crystal  symmetry  system  functional  remark  result
WAu5  P-62m  +2.4% biaxial strain in the (0001) plane  DFT-HSE06  -  density of states within about 0.2 eV of the Fermi energy 0.342 states/eV per atom
YLuSb (yttrium lutetium antimonide)  P4/nmm  -  DFT-r2SCAN  -  density of states within about 0.2 eV of the Fermi energy 0.705 states/eV per atom; Voigt–Reuss–Hill shear modulus 41.44 GPa; modulus of elasticity (Hill average) 103.4 GPa; elastic constant C11 107.8 GPa; elastic constant C12 56.01 GPa; elastic constant C13 34.02 GPa
U-Pt-In compound U2Pt2In  P4/mbm  -  DFT-HSE06  not the ground state  density of states within about 0.2 eV of the Fermi energy 0.557 states/eV per atom; DOS spin polarization near E_F 0.90 %; largest single-site spin moment (m_max) 1.992 μ_B
Mn5Pt2PdNi2  P4/mmm  -  DFT-r2SCAN  -  density of states within about 0.2 eV of the Fermi energy 0.329 states/eV per atom; DOS spin polarization near E_F -17.01 %; largest single-site spin moment (m_max) 4.014 μ_B
Fe3B2  P4/mbm  at 3 GPa  TASK  -  density of states within about 0.2 eV of the Fermi energy 0.366 states/eV per atom; DOS spin polarization near E_F -35.63 %; largest single-site spin moment (m_max) 2.669 μ_B
TaS2  -  sheet, +2.4% uniaxial strain in its plane, at right angles to a shortest lattice vector, other dimensions held  WC  -  density of states within about 0.2 eV of the Fermi energy 0.807 states/eV per atom
Co2Pd2Si (cobalt palladium silicide)  Cmmm  -  PBEsol+SOC  -  density of states within about 0.2 eV of the Fermi energy 1.409 states/eV per atom; largest single-site spin moment (m_max) 1.352 μ_B; maximum on-site orbital magnetic moment (absolute value) 0.091 μ_B
Au6Ba2SiGe  P4mm  under 8 GPa  mBEEF  doubtful: the k-mesh, or the interpolation on it, may be too coarse  density of states within about 0.2 eV of the Fermi energy 0.399 states/eV per atom
CoGe2  C2/m  +3% biaxial strain in the (001) plane, other dimensions held  DFT-PBEsol  -  density of states within about 0.2 eV of the Fermi energy 0.553 states/eV per atom; strain energy per atom 24.06 meV per atom; mean in-plane stress σ_∥ (positive = tensile) 8.322 GPa
Rh-Ni-Ag-In compound RhNiAgIn3  Amm2  -  DFT-r2SCAN  -  density of states within about 0.2 eV of the Fermi energy 0.406 states/eV per atom
cadmium(II) oxide  Fm-3m  ε = -4.5% along [001], all other strain components zero  DFT-PBEsol  -  density of states within about 0.2 eV of the Fermi energy 0.131 states/eV per atom; strain energy per atom 20.86 meV per atom; longitudinal stress in uniaxial tension (+) or compression (−) -12.63 GPa
Cu-Ag compound Cu7Ag  Fm-3m  lattice fixed to that of Pd7Ag  LDA+SOC  -  density of states within about 0.2 eV of the Fermi energy 0.351 states/eV per atom; elastic constant C11 70.04 GPa; elastic constant C12 35.53 GPa
BaTaO3  Pm-3m  -  DFT-r2SCAN  -  density of states within about 0.2 eV of the Fermi energy 0.236 states/eV per atom; Voigt–Reuss–Hill shear modulus 101.7 GPa; modulus of elasticity (Hill average) 260.0 GPa; elastic constant C11 377.1 GPa; elastic constant C12 105.3 GPa; elastic constant C44 83.63 GPa
Nb2PtAl3  R-3m  -  DFT-r2SCAN  -  density of states within about 0.2 eV of the Fermi energy 0.436 states/eV per atom
Fe-Co-Ni compound FeCo3Ni2  Amm2  -  DFT-r2SCAN  -  density of states within about 0.2 eV of the Fermi energy 0.797 states/eV per atom; DOS spin polarization near E_F -66.18 %; largest single-site spin moment (m_max) 2.920 μ_B
Pt4Si5  I4/mmm  -  optB88-vdW  -  density of states within about 0.2 eV of the Fermi energy 0.484 states/eV per atom